monoclinic In2Si2O7 in P2_1/c, no. 14, wavelength: 248, thickness: 2000, diameter: 80, bias: 5, gap: HSE06, bands: semilocal
functional: a photodiode's simulation (drift-diffusion, with HSE06's gap and AMSET on r²SCAN's bands)
photodiode 3 dB bandwidth: 0.12 GHz
QE at 248 nm: 83 %
product of 3 dB bandwidth and QE: 0.10 GHz
saturation current density J_sat: 49.2 A/cm²